Computed values

| Formula | Symmetry | Functional | Static εr |
|---|---|---|---|
| MgKCsSe2 | P-4m2 | DFT (PBEsol) | 8.7 |